{"compound": "layer of (100)-oriented o-Hf₀.₅Zr₀.₅O₂ with an amorphous SiO₂ underlayer", "system": "O vacancy with 2 Al in place of Hf and Zr beside it (charge -2; 1.0 Å into the orthorhombic Hf0.5Zr0.5O2 from the interface; nearest its centre are O at 1.9 Å, Si at 1.9 Å and Al at 2.0 Å) in a stack", "method": "PBEsol on HSE06 geometries", "remark": "atoms' shifts narrowly missed their lab check; one small model of the interface; the alloy is an ordered stand-in", "defect-induced initial-state Zr 3d core-level shift for one atom 5.2 Å from the defect center [eV]": -0.68}
{"compound": "hexagonal ZnO (zinc(II) oxide)", "space_group": "P6₃mc", "system": "wurtzite, uniaxial strain perpendicular to the (112̄0) plane, in-plane lattice parameters fixed", "method": "r2SCAN", "remark": "past the first instability in r2SCAN", "ΔV/V_0 at 21% tensile strain [%]": 21.0, "ΔV/V_0 at 24% tensile strain [%]": 24.0, "ΔV/V_0 at 27% tensile strain [%]": 27.0}
{"compound": "reaction HfCpCl3(g) + SiHCl3(g) + 5 H2(g) → HfSi(s) + 5/2 C2H4(g) + 6 HCl(g)", "method": "optB88-vdW//rev-vdW-DF2", "remark": "this method missed its lab check, putting depositions too far uphill", "reaction energy (electronic) [eV]": 6.46, "Gibbs free energy change at 200 °C for gaseous reactants and products each at 1 bar [eV]": 5.42, "Gibbs free energy change at 300 °C for gaseous reactants and products each at 1 bar [eV]": 5.13, "Gibbs free energy change at 400 °C for gaseous reactants and products each at 1 bar [eV]": 4.86}
{"compound": "one Co adatom at the triangular-microfaceted B step of the Ru(0001) surface", "method": "transition-state theory on PBEsol", "remark": "the same calculation in r2SCAN+rVV10 missed its lab check on barriers; the prefactor is assumed, and may be tenfold off", "frequency per pathway of exchange descent at the step edge at 25 °C [s⁻¹]": 0.019, "frequency per pathway of exchange descent at the step edge at 100 °C [s⁻¹]": 14, "frequency per pathway of exchange descent at the step edge at 250 °C [s⁻¹]": 26000, "frequency per pathway of exchange descent at the step edge at 400 °C [s⁻¹]": 1.7e+06}
{"compound": "cubic yttrium(III) oxide", "space_group": "Ia3̄", "system": "F-H pair (F_O–Hᵢ), charge -1, spin 1/2, about C1 symmetry, nucleus: O with 4 Y at 2.22 to 2.28 Å, 4.02 Å from the atom with the most spin", "method": "r²SCAN on HSE06 geometries", "¹⁷O quadrupole coupling constant [MHz]": -0.88, "N↑ − N↓ in the atom's Voronoi cell [electrons]": 0.064}
{"compound": "cubic InP (indium(III) phosphide)", "space_group": "F4̄3m", "system": "In-site Ti at the 30° P-core Shockley partial, Burgers vector 1/6⟨112⟩, line along ⟨110⟩, glide plane (111), core structure: glide set, with its core atoms paired along the line, one defect per 16.7 Å of line", "method": "r2SCAN", "remark": "this method missed its lab check in Si", "defect–dislocation binding energy at E_F = E_V + 0.49 eV, positive for attraction [eV]": 0.15, "defect–dislocation binding energy at E_F = E_V + 0.99 eV, positive for attraction [eV]": 0.21}
{"compound": "HfZrO₄ (HZO)", "space_group": "Pc", "system": "W-O pair (W_Hf–Oᵢ), polar orthorhombic phase, Hf and Zr in alternate (001) planes, charge +1, spin 1/2, about C1 symmetry, nucleus: O with 2 Zr at 2.02 to 2.16 Å and 1 Hf at 2.09 Å, 2.48 Å from the atom with the most spin", "method": "HSE06", "remark": "this charge is never the stable one", "site-projected net spin of p character (PAW sphere) [electrons]": 0.020}
{"compound": "SiH₃N(CH₃)₂* → N(CH₃)₂* + SiH₃* over NiSi(111) terminated by Ni and Si, CO precoverage 8.6 nm⁻²", "system": "slab area 1.16 × 10⁻¹⁴ cm² per cell", "method": "optB88-vdW//rev-vdW-DF2", "remark": "the same calculation in rev-vdW-DF2 missed its lab check on clean surfaces' barriers; the surface itself rearranges; the layer rearranges into a higher form than its reference, and a lower one may exist; only an estimate, as no saddle converged", "activation energy (E_a) relative to the adsorbed reactant state [eV]": 2.60, "E_a,app (from the gas-phase reactant) [eV]": 1.96}
{"compound": "isolated Pd adatom on single-layer WSe₂", "method": "PBEsol", "remark": "the same calculation in r2SCAN+rVV10 missed its lab check on barriers", "adatom migration barrier for hopping in the most favourable direction [eV]": 0.426}
{"compound": "reaction Cu(dmap)2(g) + [Al(N(CH3)2)3]2(g) + 3 H2(g) → CuAl2(s) + Hdmap(g) + CH3N(CH3)CH2C(CH3)O(g) + 6 HN(CH3)2(g)", "system": "Hdmap: 1-dimethylamino-2-propanol, dmap: 1-dimethylamino-2-propoxide", "method": "ωB97M(2) with measured sublimation enthalpies and rev-vdW-DF2's formation energy of the solid", "remark": "the same calculation in ωB97M-V missed its lab check", "change in enthalpy on reaction, ΔH, at 298 K [eV]": 3.12}
{"compound": "splitting of adsorbed H₂ into 2 adsorbed hydrogen atoms on the rhodium (211) surface carrying 2.8 CH₂CHCH₂ species per square nanometer", "system": "slab area 1.07 × 10⁻¹⁴ cm² per cell", "method": "harmonic transition-state theory on r²SCAN+rVV10//rev-vdW-DF2", "remark": "the same calculation in rev-vdW-DF2 missed its lab check on clean surfaces' barriers; an adsorbed state may be short-lived; it may split as it lands; the barrier may be too high, as the path starts above the reactants' lowest state; the slab's lower magnetic state isn't used", "log10(k_f/s⁻¹) at 200 °C": 11.5, "log10(k_f/s⁻¹) at 300 °C": 11.9, "log10(k_f/s⁻¹) at 400 °C": 12.2}
{"compound": "aqueous cleavage of the Ga-O bond of Ga(OH)2(H2O)-OSn(OH)3 (a cluster model of an oxide of In, Ga, Zn or Sn, such as IGZO or ITO) by HF with H3O⁺", "system": "microsolvated by 3 additional H2O, c(preassociated etchant) = 1 mol/L, entering ligand first adds to the metal center", "method": "B3LYP-D4/C-PCM", "remark": "this method missed its lab check; the metal has fewer neighbors than in many solids, so may react far more easily than its film; the metal may hold too few waters; ωB97M-V's barriers on metals are below measured ones; forms with a further bridge, which can be much lower, were left out", "Gibbs free energy at 25 °C of the upper point relative to the lower point (points taken from the ωB97M-V barrier) [kJ/mol]": 48.4}